Calculated properties

Formula	Space group	System	Functional	Energy relative to the unstrained structure [meV per atom]	Axial stress under uniaxial loading (tensile positive) [GPa]
orthorhombic SnSi<sub>3</sub>Ge<sub>4</sub>	Amm2	uniaxial [010] strain of +1.2%	DFT-PBEsol	1.122	1.340